Computed values

clean Al(111), ordered monolayer of the carboxylic acid C8H8O2 (R-COOH → RCOO* + ½ H2, R = benzyl), 2-molecule cell, 4.84 molecules/nm²; rev-vdW-DF2 (remark: not checked against measurements); φ (uncoated substrate): 4.24 eV
bare (110) surface of RuO2, ordered monolayer of the thiol C6H6S (R-SH → RS* + H*, R = phenyl, H* on a surface anion), 1-molecule cell, 2.55 molecules/nm²; optB88-vdW on rev-vdW-DF2 geometries (remark: not checked against measurements; r2SCAN+rVV10's magnetism here may be an artefact; noisy by about 0.05 eV); φ (uncoated substrate): 5.75 eV
clean Ir(111), ordered monolayer of the carboxylic acid C7H5F9O2 (R-COOH → RCOO* + ½ H2, R = 1H,1H,2H,2H-perfluorohexyl), 1-molecule cell, 2.62 molecules/nm²; rev-vdW-DF2 (remark: not checked against measurements); φ (uncoated substrate): 5.79 eV